Computed values

Q: What does ωB97M-V//ωB97X-D3(BJ) give for gaseous ScOF (name: fluorooxoscandium)?
A: The Sc 4s AO contribution to the excess-electron MO (optimized anion) is 60 %, the Sc 3d AO contribution to the excess-electron MO (optimized anion) is 8 %, the excess-electron MO fraction outside the free atoms' occupied AO shells (optimized anion) is 30 % and the root-mean-square radius of the excess electron's orbital at the optimized anion geometry is 2.5 Å.

Task: estimate the ωB97M-V//ωB97X-D3(BJ) result for gaseous ScBr (name: scandium monobromide).
Answer: Sc 4s AO contribution to the excess-electron MO (optimized anion) 79 %, excess-electron MO fraction outside the free atoms' occupied AO shells (optimized anion) 15 % and root-mean-square radius of the excess electron's orbital at the optimized anion geometry 2.6 Å